Calculated properties

a free-standing (101) film of 16 cation layers cut from polar orthorhombic (Pca21) Hf0.5Zr0.5O2, polar axis c, Hf and Zr in alternate planes, bare
functional: r2SCAN+rVV10
remark: this method missed its lab check; it may have no barrier to the lower form; only metastable
change from the bulk in the spacing between cation layers 5 and 6 (counted from the polarization's positive face): 0.7 %
change from the bulk in the spacing between cation layers 6 and 7 (counted from the polarization's positive face): 0.7 %